DFT results

* Lu<sub>2</sub>P<sub>3</sub>N<sub>7</sub> [P-42<sub>1</sub>m], Lu-site Hf: the study of a defect in HSE06 (with r²SCAN's lattice and size correction) defect's donor level by HSE06, below the conduction-band bottom 0.63 eV, defect's deepest level by HSE06, from the nearer band edge 0.63 eV
* ordered In<sub>0.2</sub>Al<sub>0.8</sub>N [Cc]: hybrid DFT (HSE06) net moment 0.0 μB/atom
* RaBaGaTaO6 [F-43m]: DFT (r2SCAN) density 8.81 g/cm³, energy above competing phases 19 meV/atom, cohesive energy 6.08 eV/atom
* Hf<sub>2</sub>SbN<sub>4</sub> [Fd-3m]: a learned potential, on a structure that the potential relaxed and DFT didn't volume by a learned potential, on a structure that it relaxed and DFT didn't 13.31 Å³ per atom, formation energy by a learned potential, on a structure that it relaxed and DFT didn't -0.954 eV per atom, energy above rivals by a learned potential, on a structure that it relaxed and DFT didn't 246 meV per atom
* antiperovskite SnSr<sub>3</sub>O [Pm-3m]: HSE06 with spin-orbit coupling calculated band gap 0.0 eV
* AlNb<sub>5</sub>Sb<sub>3</sub> [P6<sub>3</sub>/mcm]: DFT (r2SCAN) shear modulus 23 GPa, Young's modulus 66 GPa
* SmBS<sub>3</sub> [Pna2<sub>1</sub>], (100) slab: DFT (r2SCAN) (remark: 4f levels left out) ionization energy 5.8 eV
* Al<sub>7</sub>TlP<sub>8</sub>S<sub>32</sub> [P-4]: HSE06+D3 volume 21 Å³/atom